formula & space group & method & remark & energy of mixing from Ba2TiZrO6 and Sr2TiZrO6 in the P4/mmm structure [meV/atom] \\
\hline
BaSrTiZrO$_6$ & Pmmm & MACE-MPA-0 (machine-learned potential) & doubtful: the cell and its end members may not have kept one structure & 2.795 \\